Calculated properties

According to DFT-r2SCAN, the (100) face of Ti-Re-Ga compound Ti2ReGa5 (P4/mmm) (another cut) has a surface energy γ of 1.26 J/m2.
According to DFT-r2SCAN, the (331) face of Zr-Cu-Zn compound ZrCu4Zn (F-43m) has a surface energy γ of 1.91 J/m2.
At the DFT-r2SCAN level, the (001) surface of NiIrGe2 (Pmn21) (no spin) shows a surface energy γ of 1.71 J/m2.
According to DFT-r2SCAN, the (043) face of rhenium platinum boride (Re5PtB) (Cmcm) has a surface energy γ of 3.13 J/m2.
According to r²SCAN+rVV10, the (100) face of Sr3Cd2As2Se2 (Pnnm) has a surface energy γ of 0.57 J/m2.
According to DFT-r2SCAN, the (1-10) surface of Ag8PbMg16CdGa6S32 (P1) has a surface energy γ of 0.57 J/m2.
According to DFT-r2SCAN, the (001) surface of TiGeSb (P4/nmm) has a surface energy γ of 0.89 J/m2.
According to DFT-r2SCAN, the (001) face of lanthanum yttrium aluminum oxide (LaYAl2O6) (Pmc21) has a surface energy γ of 1.64 J/m2.
At the DFT-r2SCAN level, the (302) face of HgZn2Si3As6 (I212121) shows a surface energy γ of 0.70 J/m2.
At the r²SCAN+U+rVV10 level, the (001) face of bismuth cuprate (Bi2CuO4) (P-1) shows a surface energy γ of 0.42 J/m2.
At the r²SCAN+U level, the (100) face of Ba9Ca3La4Fe8O30 (P1) (remark: may be polar) shows a surface energy γ of 1.20 J/m2.
At the DFT-r2SCAN level, the (10-13) surface of Ti2BN (P63mc) shows a surface energy γ of 2.57 J/m2.